DFT results

We ran r2SCAN on orthorhombic MnNbAs [Pnma, No. 62] and found that its bulk modulus is 156 GPa.
We ran r2SCAN on orthorhombic PtIrCoTi [Pmmm, No. 47] and found that its quadrupole coupling size (Co) is 35.7 MHz and its highest NQR line (Co) is 7.26 MHz.
When monoclinic KRb2Cs3I6 [C2/m, No. 12] is calculated with r²SCAN shifted to the HSE06 gap + SOC, the refractive index at long wavelengths is 1.71, the electronic permittivity is 2.91, the refractive index at 589 nm is 1.74, the birefringence at long wavelengths is 0.003, the birefringence at 589 nm is 0.004 and the Abbe number is 26.
We ran r²SCAN+rVV10 on tetragonal HgSr2Li3Sb4 [P-4m2, No. 115] and found that its states at the Fermi level is 0.077 per eV per atom.
When tetragonal Cu4ScY3 [P4/mmm, No. 123] is calculated with r2SCAN, the mean Bader charge (Y) is 1.49 e, the mean Bader charge (Sc) is 1.49 e and the mean Bader charge (Cu) is -1.49 e.
When triclinic Hf2ON2 [P1, No. 1] is calculated with r2SCAN, the electron density of states mass is 0.64 m_e, the effective density of conduction states at 300 K is 1.3e+19 per cm³, the distance to the next conduction band is 0.64 eV, the hole mass is 1.8 m_e, the hole density of states mass is 2.5 m_e and the effective density of valence states at 300 K is 1e+20 per cm³.
When TaFeCoSn [F-43m] is calculated with r2SCAN, the mean Bader basin volume (Ta) is 14.3 Å³, the mean Bader basin volume (Fe) is 13.2 Å³, the mean Bader basin volume (Co) is 13.1 Å³ and the mean Bader basin volume (Sn) is 16.9 Å³.
We ran r2SCAN on tetragonal AlCuFe [P4/nmm, No. 129] and found that its volume is 12.3 Å³/atom.
We ran r²SCAN+rVV10 on monoclinic Ac4N2Te2S [C2/m, No. 12] and found that its calculated least direct gap is 1.10 eV and its calculated band gap with spin-orbit coupling is 0.99 eV.
We ran r²SCAN+rVV10 on ZrP2S8 [P-4n2] and found that its electron density of states mass is 4.0 m_e, its effective density of conduction states at 300 K is 2e+20 per cm³, its distance to the next conduction band is 0.00 eV, its hole mass is 1.9 m_e, its hole density of states mass is 6.7 m_e and its effective density of valence states at 300 K is 4.4e+20 per cm³.
When tetragonal Al12Fe4Mg5Y5Si6 [P4/mmm, No. 123] is calculated with r2SCAN, the nearest neighbours (Fe–Si) is 2.30 Å, the nearest neighbours (Fe–Al) is 2.53 Å, the nearest neighbours (Al–Al) is 2.64 Å, the nearest neighbours (Mg–Fe) is 2.71 Å, the nearest neighbours (Mg–Al) is 2.84 Å and the nearest neighbours (Y–Al) is 2.98 Å.
When hexagonal Sn3CuYb5 [P63/mcm, No. 193] is calculated with r2SCAN, the volume is 26.7 Å³/atom.
We ran r²SCAN+rVV10 on monoclinic TiTeSe4 [C2/m, No. 12] and found that its gap slope with pressure is -104 meV/GPa, its calculated gap slope with log volume is 2.70 eV, its calculated least direct gap slope with log volume is 2.59 eV and its hydrostatic bulk modulus is 26.0 GPa.
When tetragonal Bi3CuPd12 [P4/mmm, No. 123] is calculated with r2SCAN, the states at the Fermi level per eV per atom of its element (Pd 4d) is 0.44, the states at the Fermi level per eV per atom of its element (Cu 3d) is 0.19, the states at the Fermi level per eV per atom of its element (Bi 6s) is 0.027 and the states at the Fermi level per eV per atom of its element (Bi 6p) is 0.23.
When tetragonal Sn2Ir2Ba [I4/mmm, No. 139] is calculated with r2SCAN, the formation energy is -0.47 eV/atom.
We ran r²SCAN+rVV10 on monoclinic NpBa2Cs3S6 [C2/m, No. 12] and found that its mean Bader charge (Cs) is 0.79 e, its mean Bader charge (Ba) is 1.47 e, its mean Bader charge (Np) is 2.08 e and its mean Bader charge (S) is -1.23 e.
We ran r²SCAN+rVV10 on monoclinic EuFrPS4 [P21/m, No. 11] and found that its magnetisation is 0.42 T.
When monoclinic AlSrSb2 [C2/c, No. 15] is calculated with r²SCAN+rVV10, the mean Bader charge (Sr) is 1.43 e, the mean Bader charge (Al) is 1.70 e and the mean Bader charge (Sb) is -1.56 e.
We ran r2SCAN on orthorhombic RhSbS [Pbca, No. 61] and found that its nearest neighbours (Rh–S) is 2.44 Å and its nearest neighbours (Sb–S) is 2.51 Å.
We ran r²SCAN+rVV10 on monoclinic Y4SbPSe2 [P2/m, No. 10] and found that its reflectance (450 nm) is 29 %, its reflectance (550 nm) is 24 %, its reflectance (633 nm) is 20 % and its reflectance (650 nm) is 19 %.
When monoclinic SrTiP2O8 [C2/m, No. 12] is calculated with HSE06, the calculated least direct gap is 4.35 eV and the calculated band gap with spin-orbit coupling is 4.35 eV. When SrTiP2O8 (phase not stated) is measured, the optical gap is 3.6 eV (UV absorption edge, UV-Vis absorption).
When tetragonal AgSrF4 [I41/a, No. 88] is calculated with r2SCAN, the energy above hull is 85 meV/atom, the cohesive energy is 4.08 eV/atom and the density is 5.04 g/cm³.
We ran r²SCAN+rVV10 on triclinic SnAu3Sb3 [P-1, No. 2] and found that its mean Bader charge (Au) is -0.64 e, its mean Bader charge (Sn) is 0.71 e and its mean Bader charge (Sb) is 0.40 e.
When monoclinic Fe4YLa3O12 [Pm, No. 6] is calculated with r²SCAN+U, the mean Bader charge (La) is 2.15 e, the mean Bader charge (Y) is 2.25 e, the mean Bader charge (Fe) is 1.88 e and the mean Bader charge (O) is -1.35 e.